HSE run on Ta5Nb6Pd (space group Immm), (001) surface, 6.9 Å film (remark: doubtful: it includes the strain energy of another functional's geometry) finished: surface energy = 2.85 J/m2
HSE run on AgCd2GaSe4 (space group I-42m), (100) surface, 12.0 Å film finished: surface energy = 0.51 J/m2
HSE run on tetragonal CsRb4Br5 (110) (space group I4/mmm), thickness t = 10.4 Å finished: surface energy = 0.09 J/m2
PBEsol+D3(BJ) run on β-CsBiS2 (001), thickness t = 3.6 Å (remark: doubtful: it includes the strain energy of another functional's geometry) finished: surface energy = 0.44 J/m2